DFT-r2SCAN predicts that LaNiCuAl2 (P4/nmm) has a number of 5d electrons per lanthanum atom in filled states of 2.3, a DOS-weighted average of E − E_F over occupied La 5d states of -2.25 eV, a number of 4f electrons per lanthanum atom in filled states of 0.2, a DOS-weighted average of E − E_F over occupied La 4f states of -1.60 eV, a number of 3d electrons per nickel atom in filled states of 8.9 and a DOS-weighted average of E − E_F over occupied Ni 3d states of -1.81 eV. DFT-r2SCAN gives In2Au2Mg5 (Cmce, No. 64) a number of 5d electrons per gold atom in filled states of 9.8, a DOS-weighted average of E − E_F over occupied Au 5d states of -5.21 eV, a number of 5s electrons per indium atom in filled states of 1.7, a DOS-weighted average of E − E_F over occupied In 5s states of -5.23 eV, a number of 5p electrons per indium atom in filled states of 2.9 and a DOS-weighted average of E − E_F over occupied In 5p states of -2.19 eV. r2SCAN+U predicts that Fe4Mn2BaO11 (Cc, No. 9) has a number of 2p electrons per oxygen atom in filled states of 5.1 and an occupied O 2p band center relative to the valence band maximum of -3.18 eV. DFT-r2SCAN gives antiperovskite ZnNi3N a number of 3d electrons per nickel atom in filled states of 8.8, a DOS-weighted average of E − E_F over occupied Ni 3d states of -1.97 eV, a number of 3d electrons per zinc atom in filled states of 10, a DOS-weighted average of E − E_F over occupied Zn 3d states of -7.42 eV, a number of 2p electrons per nitrogen atom in filled states of 4.3 and a DOS-weighted average of E − E_F over occupied N 2p states of -6.93 eV.